Computed values

Calculations on cubic Pb6SiO8 [F-43m] with MACE-MPA-0 (machine-learned potential) yield an E_form of -1.6 eV atom⁻¹. With LAK, we obtain for tetragonal Na2TlPO4 [I-42m] an E_form of -2.2 eV atom⁻¹. Calculations on rhombohedral CoNi3GeSi3 [R3] with HSE06 hybrid DFT yield an E_form of -0.3 eV atom⁻¹. Calculations on tetragonal Ni5InAs [P4/mmm] with r2SCAN meta-GGA yield an E_form of -0.2 eV atom⁻¹. With PBEsol+D3, we obtain for NaIBr2 [R-3m] (remark: doubtful: it relaxed to a cell whose proportions differ from the given one's by over 8%) an E_form of -1.3 eV atom⁻¹. Calculations on hexagonal PtTi2Se2Te4 [P-6m2] with mBEEF (remark: doubtful: it includes the strain energy of another functional's geometry) yield an E_form of -0.4 eV atom⁻¹. With DFT (PBEsol), we obtain for tetragonal Mo4Ru5Al [P4/mmm] an E_form of -0.1 eV atom⁻¹. With SevenNet-l3i5+D3(BJ) (machine-learned potential), we obtain for tetragonal C4H12Cl2CuN20 [P4nc] an E_form of -0.1 eV atom⁻¹. Calculations on C7H3F2N [P21/m] with SevenNet-l3i5+D3(BJ) (machine-learned potential) yield an E_form of -0.2 eV atom⁻¹. Calculations on hexagonal CrGa2 [P6/mmm] with DFT (PBEsol) yield an E_form of 0.2 eV atom⁻¹. With DFT-LDA, we obtain for trigonal InGeTe3 [P-31m] (remark: doubtful: it includes the strain energy of another functional's geometry) an E_form of -0.1 eV atom⁻¹. With DFT-LDA, we obtain for cubic Sc2Ti2O7 [Fd-3m] (remark: doubtful: it includes the strain energy of another functional's geometry) an E_form of -3.6 eV atom⁻¹.